Computed values

Li3NbO4 (P-1) by r2SCAN -> modulus of rigidity 31 GPa, Young's modulus (Y) 78 GPa
Ba2Ti5O9 (Pmm2, No. 25) by r2SCAN+U (remark: not an altermagnet) -> spin polarisation of the current along its most favourable direction 0.00 %, maximal altermagnetic spin-splitting energy 0.00 eV, average altermagnetic spin splitting 0.000 eV
Mg5P2Te2 (P-3m1, No. 164) by r2SCAN+rVV10 -> ΔHf -0.88 eV atom⁻¹
W4Sb2Se11 (P312, No. 149) by optB86b-vdW -> ΔHf -0.45 eV atom⁻¹
MnBAs2O8 (C2) by HSE06 -> V/N 13.1 Å³/atom
Zr2TiB2 (P4/mbm, No. 127) by r2SCAN -> maximum magnetic moment on an individual atom 1.19 μ_B, magnetization 0.00 T, magnitude of the spin polarization at the Fermi level 0.00 %, FM stabilisation energy against the most favourable competing order -52.4 meV per magnetic atom
Ca2Cu3Mn3Tc8O24 (Pmmm, No. 47) by r2SCAN+U -> ΔHf -1.84 eV atom⁻¹
Mg2FeGaMo2O8 (Pmma, No. 51) by r2SCAN+U -> magnetic moment 0.00 μ_B/atom
Ba5NiO2 (P-3m1, No. 164) by r2SCAN -> V/N 34.1 Å³/atom
CaTa2Ni4 (I4/mmm) by r2SCAN -> crystallographic density Dx 10.01 g/cc, energy relative to competing phases 279 meV atom⁻¹, cohesion energy 5.23 eV atom⁻¹, total DOS at the Fermi energy 0.62 per eV per atom
Cr2ZnN (P6_3/mmc, No. 194) by PBEsol -> maximum magnetic moment on an individual atom 0.71 μ_B, magnetization 0.00 T, magnitude of the spin polarization at the Fermi level 0.00 %, FM stabilisation energy against the most favourable competing order -6 meV per magnetic atom
CrRhP (P-62m, No. 189) by r2SCAN -> ΔHf -0.67 eV atom⁻¹
CuAl2SbO6 (P-1) by r2SCAN+rVV10 -> crystallographic density Dx 5.50 g/cc, energy relative to competing phases 64 meV atom⁻¹, cohesion energy 5.45 eV atom⁻¹
Ti2CrSn4 (C2/c, No. 15) by r2SCAN -> V/N 20.4 Å³/atom
VPdAs (P-62m) by LDA -> incompressibility 171 GPa
LaTa5N4 (C2/m, No. 12) by r2SCAN -> crystallographic density Dx 13.36 g/cc, energy relative to competing phases 62 meV atom⁻¹, cohesion energy 7.45 eV atom⁻¹, total DOS at the Fermi energy 0.29 per eV per atom